RPBE//rev-vdW-DF2 run on reaction CH* → C* + H* on Si/Ti-terminated C54-TiSi2(131) (axes a < b < c) finished: activation barrier from the adsorbed reactant = 1.56 eV
transition-state theory on optB88-vdW//r²SCAN+rVV10 (no better than guessing on published processes) run on pristine TiN(100) compared to amorphous Si3N4 bearing NH2 (4.3 nm⁻²) and NH (4.3 nm⁻²), initial uptake of tricarbonyl(trimethylenemethane)ruthenium after the inhibitor butylamine (100 Pa; a full layer wherever it stays), precursor at 10 Pa (remark: r2SCAN+rVV10 missed its lab check on sticking probabilities; first steps on ideal surfaces, not a film's selectivity; one patch of a glass that a learned potential made; the slab has a lower form; this approach missed its lab check on selectivity; uptake on Si3N4 is rough; uptake on TiN(100) may be too low) finished: log10 of the uptake rate on TiN(100) over that on Si3N4 (150 °C) = -39.1, log10 of the uptake rate on TiN(100) over that on Si3N4 (250 °C) = -31.6
optB88-vdW//rev-vdW-DF2 run on orthorhombic Rh2Si [Pnma], (101) surface, outer planes as cut: Rh/Rh/Si/Rh at depths of 0.0/0.8/1.2/1.4 Å, axes: 5.5 × 3.9 × 7.4 Å (remark: not checked against measurements) finished: work function = 4.8 eV
r²SCAN+rVV10 run on a free-standing (112) film of 6 cation layers cut from anatase (I41/amd) TiO2, with 1 × (O replaced by NH) on each face per 29 Å² cell (remark: not checked against measurements) finished: mean cation Bader charge in cation layer 1 (counted from the surface, mean of both faces) = 2.21 e, mean cation Bader charge in cation layer 2 (counted from the surface, mean of both faces) = 2.35 e, mean cation Bader charge in cation layer 3 (counted from the surface, mean of both faces) = 2.36 e
ωB97M(2)//PBE0-D3(BJ) run on the gas-phase reaction SeMe(OSiMe3) → SeMe + OSiMe3 (remark: not checked against measurements) finished: bond dissociation enthalpy at 298 K = 282.0 kJ/mol
r2SCAN run on hexagonal ruthenium [P6_3/mmc], under a constant hydrostatic pressure of 4 GPa, in shear on (0001) along [1-100], other stresses relaxed, stress and strain counted from the hydrostatic state finished: strain enthalpy (at 17.5% shear strain) = 183.2 meV/atom
r²SCAN-D4//ωB97X-D3(BJ) run on the gas-phase dissociative electron attachment e⁻ + SbH2(OEt) → SbH2⁻ + OEt (remark: not checked against measurements; a structure keeps a stray imaginary mode) finished: thermochemical threshold energy at 0 K = 1.22 eV
r²SCAN with half a core hole run on In-Ga-Zn oxide (amorphous, 3:1:2 metal atomic ratio), O atom (neighbours Ga at 1.87 Å (which has 4 O), Ga at 1.97 Å (5 O), Zn at 2.00 Å (4 O), In at 2.63 Å (6 O)), defect-free, quenched sample 4, 1 eV broadening, energy scale calibrated to ZnO's measured peak (remark: not checked against measurements; a learned potential made the glass) finished: peak cross-section of the O K-edge absorption (1st of 2 peaks) = 1.03 Mb, peak cross-section of the O K-edge absorption (2nd of 2 peaks) = 1.13 Mb
PBE0-D3(BJ)//ωB97X-D3(BJ) run on electron-impact ion-pair formation of Mg⁺ and H⁻ from gas-phase MgH (remark: not checked against measurements) finished: thermochemical threshold energy at 0 K = 8.30 eV
rev-vdW-DF2 run on (2×1) Si(001) with H termination everywhere else, band of the symmetric Si-H stretch of SiH3 bonded to Ge (one mode per cell) at the reacting site after the step SiH3CH3(g) → SiH3* + CH3* (at the two atoms of one dimer (bare Ge and bare Ge)), 2.4 nm² cell (remark: not checked against measurements; the product may have lower forms) finished: infrared intensity (per cell, field normal to the surface) = 29 km/mol
r2SCAN run on amorphous In-Ga oxide (In:Ga = 3:1), O atom (bonded to 2 In and 1 Ga; 3.12 Å from the defect) at an O vacancy (charge +2; the missing O was bonded to 3 In; nearest metals In at 2.3 Å, In at 2.5 Å, In at 2.6 Å, In at 2.6 Å and Ga at 3.5 Å) (remark: such values missed their lab check; a learned potential made the glass; the sign means little, as η is near 1) finished: quadrupole coupling C_Q of ¹⁷O = 4.72 MHz, field-gradient asymmetry η = 0.98
r²SCAN-D4//PBE0-D3(BJ) run on gas-phase reaction La(OiPr)3 → La(OH)(OiPr)2 + propene (remark: not checked against measurements) finished: reaction enthalpy at 298 K = 70.6 kJ/mol